Compound  Symmetry  System  Functional  Result
GeSi₂  P3̄m1  -0.5% isotropic strain within the (0001) plane  GFN1-xTB (tight binding)  energy relative to the unstrained cell 0.612 meV/atom; mean in-plane stress, positive in tension -0.857 GPa
Bi₂HgInP₂  Pm  at the lattice parameters of InHgBi₂As₂  SOGGA  calculated band gap 0.00 eV